Computed values

DFT (PBEsol) run on Si4SnGe3 in P1 finished: volume = 22.5 Å³ per atom
r2SCAN meta-GGA run on CsKHgF6 in P3m1 (remark: doubtful: two programs disagree under PBEsol) finished: volume = 17.7 Å³ per atom
OFR2 run on Ta3AgAu2 in C2/m finished: volume = 17.0 Å³ per atom
HSE06 hybrid DFT run on Ag2CdSiSeTe3 in Cm, -2.4% biaxial strain in the (100) plane finished: volume = 29.4 Å³ per atom
DFT (PBEsol) run on Ir2C in Pnnm finished: volume = 11.9 Å³ per atom
r2SCAN meta-GGA run on Pb2MgSSe2 in Imm2, +1.5% uniaxial strain along [100] finished: volume = 25.8 Å³ per atom
MACE-MPA-0 (machine-learned potential) run on AuCuAsO4 in I-4 finished: volume = 14.2 Å³ per atom
r2SCAN+D3(BJ) run on Sr3SSe2 in P-3m1, at 2 GPa finished: volume = 28.1 Å³ per atom
PBEsol+D3 run on Ag3SF in R3 finished: volume = 17.4 Å³ per atom
PET-OMat-S (machine-learned potential) run on V3Mo5 in P4/mmm, at 4 GPa finished: volume = 14.6 Å³ per atom
DFT (PBEsol) run on CuAgPb2N2O2 in Pm finished: volume = 17.5 Å³ per atom
HSE06+D3(BJ) run on Lu3ScC2Cl4 in Pm finished: volume = 19.1 Å³ per atom